Computed values

Q: What does DFT-PBEsol give for a-Ti<sub>30</sub>Al<sub>45</sub>C<sub>25</sub> (melted and then quenched) (remark: some light atoms bonded to each other; a learned potential made the glass)?
A: The shortest distance from C to the nearest C is 1.37 Å, the shortest distance from C to the nearest Ti is 1.94 Å, the shortest distance from C to the nearest Al is 1.92 Å, the shortest distance from Ti to the nearest Ti is 2.70 Å, the shortest distance from Ti to the nearest Al is 2.51 Å and the shortest distance from Al to the nearest Al is 2.50 Å.

Task: estimate the DFT-PBEsol result for a-Mo<sub>36</sub>Si<sub>54</sub>C<sub>10</sub> (melted and then quenched) (remark: some light atoms bonded to each other; a learned potential made the glass).
Answer: shortest distance from C to the nearest C 1.38 Å, shortest distance from C to the nearest Mo 1.99 Å, shortest distance from C to the nearest Si 1.79 Å, shortest distance from Mo to the nearest Mo 2.57 Å, shortest distance from Mo to the nearest Si 2.30 Å and shortest distance from Si to the nearest Si 2.33 Å